Simulation summary

With PBEsol, we obtain for tetragonal Hf2Ti2CN [I-4m2, no. 119] (SL with (m, n) = (1, 1)) a formation energy per atom of -0.98 eV atom⁻¹. With PBE, we obtain for monoclinic ordered Ta0.5Nb0.5As0.25P0.75 [Pm, no. 6] (SL with (m, n) = (2, 2)) a calculated bandgap of 0.00 eV.